First-principles data

r2SCAN+rVV10 gives P-6m2 MoC(10-10) on P41212 TeO2(101) a shortest interatomic distance across the interface of 1.29 angstrom and an interface dipole Δ of 0.39 eV.

HSE06 + spin-orbit coupling predicts that AlxGa1−xAs (x = 0.25)/Al0.5Ga0.5As0.6875P0.3125 grown on GaAs(110) has a conduction band step from Al0.25Ga0.75As to Al0.5Ga0.5As0.6875P0.3125 of 0.092 eV, a valence band step from Al0.5Ga0.5As0.6875P0.3125 to Al0.25Ga0.75As of 0.249 eV, a calculated band gap of Al0.25Ga0.75As of 1.624 eV and a calculated band gap of Al0.5Ga0.5As0.6875P0.3125 of 1.965 eV.

r2SCAN with hybrid band edges predicts that amorphous Hf0.6Ho0.4O1.8/GaN (remark: a learned potential made the glass; this method failed a lab check: barrier for electrons; 4f levels left out) has a CBO (Hf0.6Ho0.4O1.8 relative to GaN) of 1.686 eV.

r2SCAN+rVV10 predicts that Cmcm ScGe2(010) on I-42m Cu2ZnGeSe4(001) has a shortest interatomic distance across the interface of 2.62 angstrom and an interface dipole Δ of -1.39 eV.

r2SCAN+rVV10 gives TaS2(0001) covered by NbPd3(001) a work of interfacial separation of 2.63 J/m^2, a shortest interatomic distance across the interface of 2.38 angstrom and a junction contact potential of -1.36 eV.

r2SCAN+rVV10 gives ZnV2O6(001) covered by Ag(110) a shortest interatomic distance across the interface of 2.34 angstrom and an interface dipole Δ of -0.47 eV.

DFT (r2SCAN) predicts that the NbGe2/Ge(110) contact has a γ_int of 1.10 J/m^2.

DFT (r2SCAN) predicts that a Fe3Be gate on amorphous SiO2 (remark: a learned potential made the glass) has a WF_eff of 4.132 eV and a vacuum WF of the gate electrode with the dielectric removed of 4.207 eV.

r2SCAN with hybrid band edges predicts that amorphous Hf0.9Nb0.1O2.05/GaN (remark: a learned potential made the glass) has a VBO (barrier for holes) of 0.975 eV.

r2SCAN+rVV10 predicts that Cr(110) on V2C(111) (ζ-Fe2N structure) has a work of separation (WoS) of 3.39 J/m^2, a metal–substrate work of adhesion Wa (not exceeding 2σ_metal) of 3.39 J/m^2, a Young–Dupré contact angle of 85 ° and an interface distance d_int of 1.02 angstrom.

r2SCAN+rVV10 with HSE06 band edges gives F-43m InP(111)B on R-3m GaGeTe(0001) a valence band step from GaGeTe to InP of -0.65 eV and a conduction band step from GaGeTe to InP of -0.07 eV.

r2SCAN+rVV10 gives ZnTe(100) covered by SrTl(100) a shortest interatomic distance across the interface of 2.81 angstrom and an interface dipole Δ of -1.28 eV.

r2SCAN with HSE06 band edges predicts that the W/F-terminated diamond(111) contact (remark: this method failed its lab check) has an n-type Schottky barrier height of 1.11 eV and a p-type Schottky barrier height of 4.19 eV.

r2SCAN+rVV10 predicts that AlInAs2(001) [zincblende (100)] covered by TiAl3(001) (remark: this method failed a lab check: work of separation) has a work of interfacial separation of 1.76 J/m^2.

DFT (r2SCAN) gives a Zr gate on amorphous ZrO2 (remark: a learned potential made the glass) a vacuum WF of the gate electrode with the dielectric removed of 3.427 eV and an unrelaxed work of adhesion of 4.237 J/m^2.

DFT (r2SCAN) gives amorphous Zr0.8Hf0.2O2 on SiGe (remark: a learned potential made the glass; this method failed its lab check) an insulator density of 6.106 g/cc and a high-frequency dielectric constant of the insulator of 4.510.

r2SCAN with HSE06 band edges predicts that the WSi2/CdZnTe2(001) contact (remark: this method failed a lab check: a barrier's change between two contacts on one III–V crystal; this method failed a lab check: a barrier's change between two nitrides or other such compounds on Si or Ge) has an n-type Schottky barrier height of 0.61 eV and a p-type Schottky barrier height of 0.87 eV.

r2SCAN+rVV10 gives SrGa4O7(100) covered by CaGeN2(101) a work of interfacial separation of 2.96 J/m^2, a shortest interatomic distance across the interface of 1.82 angstrom and an interface dipole Δ of -3.04 eV.

r2SCAN+rVV10 predicts that Ba2MgWO6(100) covered by BaSrTi2O6(110) [perovskite (100)] has a work of interfacial separation of 2.91 J/m^2, a shortest interatomic distance across the interface of 1.86 angstrom and an interface dipole Δ of 2.63 eV.

r2SCAN+rVV10 predicts that Ca4Sb2O(001) covered by ThRh3(100) has a shortest interatomic distance across the interface of 2.58 angstrom and an interface dipole Δ of 1.78 eV.

r2SCAN+rVV10 with HSE06 band edges gives 1L arsenene contacted by Cu3Au(111) (remark: this method failed a lab check: a barrier's change between two contacts, against spectra) an n-type Schottky barrier height of 0.687 eV and a p-type Schottky barrier height of 1.418 eV.

r2SCAN+rVV10 with HSE06 band edges predicts that the SrCaGe(001)/BAs(110) interface has a valence band step from BAs to SrCaGe of 0.29 eV and a conduction band step from BAs to SrCaGe of -0.61 eV.

HSE06 + spin-orbit coupling gives Hg0.25Cd0.5625Mg0.1875Te/CdTe grown on CdTe(001) a conduction band step from Hg0.25Cd0.5625Mg0.1875Te to CdTe of 0.180 eV, a valence band step from CdTe to Hg0.25Cd0.5625Mg0.1875Te of 0.009 eV, a calculated band gap of Hg0.25Cd0.5625Mg0.1875Te of 1.077 eV and a calculated band gap of CdTe of 1.266 eV.

DFT (r2SCAN) gives Pt in place of Co at the interface of CoSi2(111) on Si(111), type A (1.95×10¹⁴ per cm²) (remark: another sort of site lies lower; the contact is strongly strained; an idealized interface; this method failed its lab check) a ΔE vs. main interface site (Si site, Si interior) of 1.21 eV, a relative energy (Si site in the 2nd Si atomic layer vs. main interface site) of -0.26 eV, a substitutional impurity energy on the cobalt site in the second atomic plane of CoSi2, referenced to the principal interface site of 0.00 eV and a site energy when replacing cobalt in the interior of CoSi2, with the main interface site taken as zero of -0.49 eV.